Calculated properties

Crystal & System & Functional & Remark & Result \\
\hline
Ru at the Σ9 (221)[1-10] symmetric tilt grain boundary in bcc Mo & substituting for Mo, 3.36 solute atoms per nm² & PBEsol + Landauer transport & the same calculation in r2SCAN missed its lab check on pure metals' clean boundaries; may not be converged & solute-induced increase in specific grain boundary resistance 0.006 fΩ m²; RA 0.852 fΩ m²; R̄ 51.3 %; Landauer conductance per unit cross-sectional area 0.6024 ×10¹⁵ S/m² \\
fcc Cu asymmetric Σ75 grain boundary (3 -4 0)/(2 -11 10) (52.2°) with interstitial S & MLIP stability rank 45/62 (rank 1 most stable), solute coverage 1.04 atoms/nm² & PBEsol + Landauer transport & the same calculation in r2SCAN missed its lab check on pure metals' clean boundaries; the solute changed the boundary's structure & solute-induced increase in specific grain boundary resistance 0.106 fΩ m²; RA 0.301 fΩ m²; R̄ 26.1 %; Landauer conductance per unit cross-sectional area 0.8644 ×10¹⁵ S/m² \\
hcp Ru asymmetric 70° GB (10 -6 -4 1)/(8 -6 -2 -9) with interstitial O & MLIP stability rank 130/137 (rank 1 most stable), solute coverage 0.99 atoms/nm² & LAK + Landauer transport & the same calculation in r2SCAN missed its lab check on pure metals' clean boundaries & solute-induced increase in specific grain boundary resistance 0.020 fΩ m²; RA 0.785 fΩ m²; R̄ (incident from (10 -6 -4 1) grain) 52.5 %; R̄ (incident from (8 -6 -2 -9) grain) 58.2 %; Landauer conductance per unit cross-sectional area 0.7051 ×10¹⁵ S/m² \\